Calculated properties

r²SCAN+rVV10 run on AlAsGeO6 (space group #31) finished: density = 5.48 g cm⁻³, energy above the lowest-energy combination of other phases = 30 meV per atom, cohesive energy (E_coh) = 5.21 eV atom⁻¹
HSE run on GeWO4 (space group Pnna) finished: theoretical bandgap energy = 2.3 eV
r²SCAN+rVV10 run on CsCu2NbS2Se2 (space group #9) finished: atomic volume = 26 A^3/atom
HSE run on Al4O9V2 (space group #165) finished: enthalpy of formation = -3.0 eV atom⁻¹
r²SCAN+rVV10 run on MgO3Te (space group #182) finished: density = 4.53 g cm⁻³, energy above the lowest-energy combination of other phases = 25 meV per atom, cohesive energy (E_coh) = 4.51 eV atom⁻¹
r²SCAN+rVV10 run on RuSi (space group P4/nmm) finished: density = 8.21 g cm⁻³, energy above the lowest-energy combination of other phases = 179 meV per atom, cohesive energy (E_coh) = 6.24 eV atom⁻¹, DOS at the Fermi level = 0.45 per eV per atom; vs lab value: RuSi (cubic): density 8.3 g/cm³ (from unit cell size, the other of two cubic modifications, X-ray powder diffraction)
r²SCAN run on Ni2Pt3Ta4 (space group #65) finished: magnetic moment per atom = 0.0 μ_B/atom
r²SCAN run on wurtzite-stannite Cu2MgS4Si(010) surface finished: valence band maximum below the vacuum level = 5.3 eV
r²SCAN run on Ni13Si3 (space group Im-3m), (211) surface finished: surface formation energy = 2.4 J/m2
derived from HSE06, and from the study of a defect (r²SCAN, against HSE06's band edges) run on ErGaO3 (space group P63cm), interstitial H (remark: 4f levels left out) finished: ΔEf(H⁺) for EF at the donor level of hydrogen = 1.82 eV
r²SCAN run on BBiGeO5 (space group #144), neutral O vacancy (VO) finished: ΔM_tot per vacancy = 0.00 μ_B
r²SCAN run on Co2NiSn3 (space group #65) finished: atomic volume = 17 A^3/atom
HSE run on Ag2HgO4Si (space group #42) finished: atomic volume = 15 A^3/atom
r²SCAN run on As2Ba10Se7(11-1) surface (space group #14) (remark: may be polar) finished: surface formation energy = 0.5 J/m2
r²SCAN run on B10Ir2Nb7 (space group #65), element: Ir finished: specific surface energy of the easiest face in its most favourable termination = 2.91 J/m2
r²SCAN run on La2Be30Si3 (space group P-6) finished: bulk modulus K = 107 GPa